DFT results

cubic zinc monosulfide, Ag-H pair (Ag(Zn)–Hᵢ), charge 0, atom: Ag with 1 H at 2.01 Å and 3 S at 2.42 Å, part of the defect by r²SCAN → Ag Bader charge q (ground state) 0.34 e
ruthenium monosilicide (No. 221), Ag diffusing by the vacancy mechanism, substitutional on the Si site, paired with V_Si by r²SCAN → q_Bader(Ag) at the transition state 0.01 e, magnetic moment of Ag at the transition state 0 μB, relaxation volume ΔV_rel at the transition state 6.7 Å3, minimum Ag-Ru distance at the transition state 2.41 Å